Simulation summary

According to r2SCAN+SOC, PtPdB (P2/m) has a density of states within about 0.2 eV of the Fermi energy of 0.253 states/eV per atom.

According to r²SCAN, GaCo3Ni2 (Cmmm) has a density of states within about 0.2 eV of the Fermi energy of 0.678 states/eV per atom, a spin polarization around the Fermi energy of -58.78 % and a maximum atom-resolved spin moment of 1.887 μ_B.

At the DFT-LDA level, Ag2S3 (R-3m) (external pressure of 2.5 GPa) shows a density of states within about 0.2 eV of the Fermi energy of 0.443 states/eV per atom.

At the r²SCAN level, TiPtSi2 (Pmmm) shows a density of states within about 0.2 eV of the Fermi energy of 0.516 states/eV per atom and an average Fermi velocity of 4.938 10⁵ m/s.